DFT results

With r2SCAN+rVV10, we obtain for a P dopant on an O site in rhombohedral K2H6PbO6 (space group R-3, No. 148) (1 in every 24 substituted) (remark: doubtful: the result may have an error that comes from the set-up or the analysis) a highest spin moment of any atom of 0.132 μB. Calculations on monoclinic Co2PdNi6 (space group C2/m, No. 12) with SevenNet-l3i5 (machine-learned potential) yield a formation energy from the elements of 0.04 eV per atom.